{"formula": "niobium tungsten aluminum carbide (NbWAlC)", "sg": "No. 164", "case": "substitutional Ge impurity at the Al site (Ge_Al), 1/8 substitution", "xc": "HISS+SOC", "density of states N(E) averaged over approximately EF ± 0.4 eV [states/eV per atom]": 0.346}
{"formula": "Br₂CsI (101̄0) surface", "sg": "No. 166", "case": "thickness t = 7.4 Å", "xc": "DFT (LDA)", "ionization energy [eV]": 6.07}
{"formula": "La2PbI2", "sg": "P-3m1", "case": "sheet, 1 layer", "xc": "r²SCAN+rVV10", "E_vac − E_CBM [eV]": 4.03}
{"formula": "HgZn3S3Se", "sg": "P3m1", "xc": "DFT (PBEsol)", "bulk modulus K [GPa]": 69}
{"formula": "Pt-Au compound Pt₈Au", "sg": "No. 139", "case": "neutral N at an interstitial site (Nᵢ), supercell size: 27 atoms, chemical potential limit: Pt-rich", "xc": "DFT (r2SCAN)", "energy of formation [eV]": 2.71}
{"formula": "Co-Ni-Al compound Co₂NiAl₅", "sg": "No. 107", "case": "(100) face, thickness t = 7.9 Å", "xc": "HSE12", "work function φ [eV]": 4.64}
{"formula": "C₂SSiTi₄", "sg": "No. 187", "case": "neutral S vacancy (V_S), 32-site supercell", "xc": "optB88-vdW", "density of states N(E) averaged over approximately EF ± 0.4 eV [states/eV per atom]": 0.451}
{"formula": "Ti2FeIr2CuAl2", "sg": "P-4m2", "case": "Au substituting for Cu, 1 in 4", "xc": "DFT (r2SCAN)", "a-axis lattice constant [Å]": 4.263, "c-axis lattice parameter [Å]": 6.095, "doped-site bond distance d_avg, averaged over the 8 nearest neighbours [Å]": 2.692, "volume change per atom [%]": 2.384}